Simulation summary

Zr6NiGa2 [P-62m], element: Zr, temperature: 1200, vacancies: 2 by PET-OMat, by classical dynamics -> activation energy of zirconium self-diffusion with 2% vacancies on the zirconium sublattice from molecular dynamics with a universal machine-learning interatomic potential 1.10 eV